formula, case, theory, remark, W···O separation of the attacked centre and the leaving atom [Å], W–Br_mol distance at the attacked W [Å], distance between the Br of the molecule and the transferred H [Å], leaving O–transferred H separation [Å]
WO3 in non-crystalline form, "reaction W-O + HBr → W-Br + H-O of one molecule with one W-O bond, at one 2.02 Å bond picked for a low transition state, with the attacked W bonded to 5 O, and the leaving O to 2 W at an angle of 145° to the bond, in the product", r²SCAN+rVV10, "a learned potential made the glass; other bonds change too; its cells are open ones, with large voids; the molecule splits at another bond first; the attacked bond doesn't fully break", 2.16, 2.46, 2.84, 0.99